Calculated properties

Pb3Po2I2 in C2/m
functional: r2SCAN+rVV10
band center ε_5p − E_VBM of occupied I states: -2.63 eV

KYNb₆Br₁₈ in No. 146
functional: r2SCAN+rVV10
band center ε_4p − E_VBM of occupied Br states: -3.62 eV

CmSI in No. 166
functional: r2SCAN+rVV10
band center ε_5p − E_VBM of occupied I states: -1.66 eV

NaZn₂GaCl₆ in No. 15
functional: r2SCAN+rVV10
band center ε_3p − E_VBM of occupied Cl states: -2.86 eV

Ba₂GeP₂ in No. 14
functional: r2SCAN+rVV10
band center ε_3p − E_VBM of occupied P states: -1.85 eV

Ba2Cu2ThTe5 in C2/m
functional: r2SCAN+rVV10
band center ε_5f − E_VBM of occupied Th states: -1.67 eV
5s-projected electron count per Te site in the occupied bands: 1.8
band center ε_5s − E_VBM of occupied Te states: -10.92 eV
5p-projected electron count per Te site in the occupied bands: 4.9
band center ε_5p − E_VBM of occupied Te states: -2.55 eV

K₂UCl₆ in No. 2
functional: r2SCAN+U
band center ε_3p − E_VBM of occupied Cl states: -2.37 eV

CsTlGa₂I₈ in No. 147
functional: r2SCAN+rVV10
band center ε_4s − E_VBM of occupied Ga states: -6.94 eV
4p-projected electron count per Ga site in the occupied bands: 1.8
5p-projected electron count per I site in the occupied bands: 5.2
band center ε_5p − E_VBM of occupied I states: -1.45 eV

HgMnAl₄Se₈ in No. 81
functional: r2SCAN+rVV10
band center ε_4p − E_VBM of occupied Se states: -2.24 eV

Gd₂H₂Br₃Cl in No. 156
functional: r2SCAN+rVV10
band center ε_4p − E_VBM of occupied Br states: -1.91 eV
3p-projected electron count per Cl site in the occupied bands: 5.4
band center ε_3p − E_VBM of occupied Cl states: -2.70 eV

BaAlBrCl₄ in No. 12
functional: r2SCAN+rVV10
band center ε_3p − E_VBM of occupied Cl states: -2.79 eV

BaCuTaSe₄ in No. 11
functional: r2SCAN+rVV10
band center ε_4p − E_VBM of occupied Se states: -2.97 eV

Rb3PbCl5 in Pnma
functional: r2SCAN+rVV10
band center ε_3p − E_VBM of occupied Cl states: -1.10 eV

Cu₂PuCl₈ in No. 2
functional: r2SCAN+U+rVV10
band center ε_3p − E_VBM of occupied Cl states: -1.99 eV

Ba₂Cu₂ThS₅ in No. 12
functional: r²SCAN
band center ε_5f − E_VBM of occupied Th states: -2.04 eV
3p-projected electron count per S site in the occupied bands: 5.0
band center ε_3p − E_VBM of occupied S states: -2.97 eV

K₂InI₃ in No. 71
functional: r2SCAN+rVV10
band center ε_5p − E_VBM of occupied I states: -2.00 eV

In₂Te₃ in No. 14
functional: r2SCAN+rVV10
band center ε_5p − E_VBM of occupied Te states: -2.36 eV

CsDyZnTe₃ in No. 63
functional: r2SCAN+rVV10
band center ε_5s − E_VBM of occupied Te states: -10.64 eV
5p-projected electron count per Te site in the occupied bands: 4.9
band center ε_5p − E_VBM of occupied Te states: -1.95 eV

Bi₅Al₃Br₁₂ in No. 167
functional: r2SCAN+rVV10
band center ε_4p − E_VBM of occupied Br states: -1.92 eV

SrHgGa2Cl8 in R-3
functional: r2SCAN+rVV10
band center ε_3p − E_VBM of occupied Cl states: -3.54 eV

KLuS₂ in No. 166
functional: r²SCAN
band center ε_3p − E_VBM of occupied S states: -1.67 eV

Cs₂NaSbBr₆ in No. 225
functional: r2SCAN+rVV10
band center ε_4p − E_VBM of occupied Br states: -1.85 eV

Ba₃Al₃As₅ in No. 167
functional: r2SCAN+rVV10
band center ε_4p − E_VBM of occupied As states: -2.05 eV

KLi₂SbCl₆ in No. 148
functional: r2SCAN+rVV10
band center ε_3p − E_VBM of occupied Cl states: -2.32 eV

K₃U₂VTe₆ in No. 12
functional: r2SCAN+rVV10
band center ε_3d − E_VBM of occupied V states: -1.20 eV
5s-projected electron count per Te site in the occupied bands: 1.7
band center ε_5s − E_VBM of occupied Te states: -10.93 eV
5p-projected electron count per Te site in the occupied bands: 4.7
band center ε_5p − E_VBM of occupied Te states: -2.55 eV

CsCuZrTeSe₂ in No. 63
functional: r2SCAN+rVV10
band center ε_5s − E_VBM of occupied Te states: -11.89 eV
5p-projected electron count per Te site in the occupied bands: 4.7
band center ε_5p − E_VBM of occupied Te states: -3.31 eV
4p-projected electron count per Se site in the occupied bands: 4.8
band center ε_4p − E_VBM of occupied Se states: -3.57 eV

ZnGa₂Te₂Se₂ in No. 1
functional: r2SCAN+rVV10
band center ε_5s − E_VBM of occupied Te states: -10.83 eV
5p-projected electron count per Te site in the occupied bands: 4.4
band center ε_5p − E_VBM of occupied Te states: -2.29 eV
4p-projected electron count per Se site in the occupied bands: 4.6
band center ε_4p − E_VBM of occupied Se states: -2.84 eV

TlFe₂AuI₈ in No. 12
functional: r2SCAN+U+rVV10
band center ε_5d − E_VBM of occupied Au states: -3.12 eV
5p-projected electron count per I site in the occupied bands: 5.3
band center ε_5p − E_VBM of occupied I states: -2.25 eV

K3NaCe2S6 in C2/m
functional: r2SCAN+rVV10
band center ε_3p − E_VBM of occupied S states: -0.90 eV

BaPu₂Se₄ in No. 63
functional: r2SCAN+rVV10
band center ε_4p − E_VBM of occupied Se states: -2.38 eV

AgAsBr4 in C2/c
functional: r2SCAN+rVV10
band center ε_4p − E_VBM of occupied Br states: -2.55 eV

K₂BaUSe₄ in No. 10
functional: r2SCAN+rVV10
band center ε_5f − E_VBM of occupied U states: -0.84 eV
4p-projected electron count per Se site in the occupied bands: 4.9
band center ε_4p − E_VBM of occupied Se states: -2.14 eV